First-principles data

With DFT-r2SCAN, we obtain for Si3N4 (space group P63/m, hexagonal) (β-Si3N4-type structure, in uniaxial strain normal to (11-20), lateral lattice held) an initial uniaxial-strain modulus of 440 GPa.